Calculated properties

When Ca on the Ti site (Ca_Ti) in tetragonal perovskite TiBaO3 is calculated with r2SCAN with HSE06 band edges + a polaron self-interaction correction (remark: the perfect host is probably unstable at 0 K; a charge may not be stable; the host's gap is unsure; the carriers probably lie mostly on the host's atoms), the (0/-1) charge transition level above the VBM is 0.28 eV, the (0/-1) charge transition level below the CBM is 3.03 eV, the (-1/-2) charge transition level above the VBM is 0.45 eV and the (-1/-2) charge transition level below the CBM is 2.85 eV.
When wurtzite MgO with 1 Zn for Mg in 16 formula units (stress-free) is calculated with HSE06 on r2SCAN+rVV10 geometries (remark: not checked against measurements; the wurtzite cell's phonons weren't tested), the total energy referenced to the rock-salt polymorph is 89.9 meV per formula unit.
We ran GGA-PBEsol on amorphous-phase Cr3Si (liquid-quenched, initial magnetic moments all aligned) (remark: from only one cell; a learned potential made the glass) and found that its min. Si–Si NN distance is 2.37 angstrom, its shortest d(Si–Cr) is 2.25 angstrom and its min. Cr–Cr NN distance is 2.18 angstrom.
When the reaction Si-C + CH3OH → Si-OCH3 + H-C of one molecule with one Si-C bond in H-free a-SiO_xC_y with 9 at.% C (cell composition Si42C10O64) (mean value for 3 representative bonds) is calculated with rev-vdW-DF2 on r2SCAN+rVV10 geometries (remark: barely checked against measurements; the glass is a bond-switching model; probably about 0.2 eV too low, to judge by coupled cluster on molecules), the TS energy (relative to the isolated molecule and bare glass) is 2.82 eV.
When gaseous COF2 (name: carbonyl fluoride) is calculated with G0W0@ωB97X-D3(BJ)//ωB97X-D3(BJ), the IE of occupied level 1, numbered from the top with degenerate levels merged is 13.7 eV, the IE of occupied level 2, numbered from the top with degenerate levels merged is 14.9 eV, the IE of occupied level 3, numbered from the top with degenerate levels merged is 16.9 eV, the IE of occupied level 4, numbered from the top with degenerate levels merged is 17.2 eV, the IE of occupied level 5, numbered from the top with degenerate levels merged is 17.4 eV and the IE of occupied level 6, numbered from the top with degenerate levels merged is 19.3 eV.
When the He interstitial (He_i) in Ta2N (P-31m, no. 162) (additional low-energy He_i geometry, neighbours Ta ×4 and N ×1, nearest pristine-lattice Ta site at 1.72 Å) is calculated with r2SCAN+rVV10 on rescaled r2SCAN geometries (remark: not checked against measurements), the relative energy E_rel with respect to the site most favoured by r2SCAN (He with 3 Ta and 3 N neighbours, no zero-point correction) is 0.10 eV.
We ran RPBE//rev-vdW-DF2 on the bond scission step c-[C(CO)CHCHCHCH]* → c-[CCHCHCHCH]* + CO* on Rh(100) and found that its forward activation barrier from the adsorbed reactant is 0.79 eV and its Ea,app (from the gas-phase reactant) is -1.46 eV.
We ran HISS on Tc on the Ti site (Tc_Ti) in rutile TiO2 (P4_2/mnm, no. 136) (total magnetic moment 3 μB for q = -2 and 4 μB for q = -3) (remark: depends on the cell's size; this method missed its lab check) and found that its (-2/-3) charge transition level above the VBM is 3.32 eV and its (-2/-3) charge transition level below the CBM is 0.83 eV.
When the reaction tmm* → CH2C(CH)CH2* + H* on Al-terminated Ni2Al3(10-11) (tmm: trimethylenemethane) is calculated with r2SCAN+rVV10//rev-vdW-DF2 (remark: not checked against measurements), the ΔE of reaction with adsorbates at infinite separation is 0.34 eV.
When a Zn atom (bonded to 4 O; 3.07 Å from the defect) at an O vacancy with one H 3.4 Å away (charge -1; as H on metal; the missing O was bonded to 3 In and 1 Zn; the metals nearest to the vacant site are In at 1.7 Å, Zn at 2.0 Å, Zn at 2.2 Å, Zn at 2.7 Å and Zn at 3.0 Å) in amorphous indium zinc oxide with an atomic In:Zn ratio of 1:3 is calculated with r²SCAN (remark: not checked against measurements; a learned potential made the glass; it may ionize in a larger cell; metals trap two of the electrons, and in HSE06 such forms are almost never as stable as charge +1; without the cell's charged background, about 0.2 eV higher per unit of positive charge; with the core hole its sign may differ), the Zn 1s BE shift (initial state only) vs. mean Zn BE of the defect-free film is -0.06 eV and the Zn 1s binding energy shift in the initial-state approximation, relative to the same atom without the defect is -0.20 eV.
We ran r2SCAN-D4/SMD//B3LYP-D4 on the oxidation of the Si–Ge bond in SiGe (modeled by the cluster SiH(GeH3)(OH)-GeH3) by H2O2 combined with HCl in aqueous solution (+3 explicit H2O, [preassociated etchant] = 1 M, stepwise oxidation) (remark: this method missed its lab check; the change with temperature is unreliable; ωB97M-V's barriers for Ge and SiGe are far above those from measured etch rates) and found that its lg(k/s⁻¹) per bond from Eyring theory at 80 °C and c(preassociated etchant) = 1 mol/L is 3.4.
When a surface O atom (bonded to 4 La; 0.6 Å below the adsorbate-free surface's top heavy atom) beside intact adsorbed pyridine on clean (0001) surface of hexagonal La2O3 (surface coverage 0.83 nm⁻²) is calculated with r2SCAN ΔSCF on r2SCAN+rVV10 geometries (remark: its lab check passed, but had no case like this; a little less sure, as it converged slowly), the binding energy Eb of the oxygen 1s level with respect to the vacuum level of the surface without adsorbates (calibrated to one measured line) is 532.99 eV.